Computed values

At the PBEsol level, the solute element Mo at the (111)-oriented free surface of Rh (Fm-3m) (unreconstructed, with the B step (close-packed, with a triangular microfacet), on the vicinal (332) surface with terraces 12.3 Å wide, one Mo per 8.0 Å of step, with Mo as an adatom on the terrace, in an hcp hollow) (remark: converged only to about 0.04 eV) shows a work-function shift Δφ with respect to the clean surface of -0.60 eV.
At the PBEsol level, the S adatom on the (0001) surface of Ru (P6_3/mmc) (unreconstructed, with the B step (close-packed, with a triangular microfacet), on the vicinal (01-19) surface with terraces 10.5 Å wide on average, between A and B steps in turn, one S per 8.1 Å of step, with S in the terrace's middle, in an hcp hollow, bonded to 3 Ru of the terrace) (remark: converged only to about 0.04 eV) shows a work-function shift Δφ with respect to the clean surface of 0.01 eV.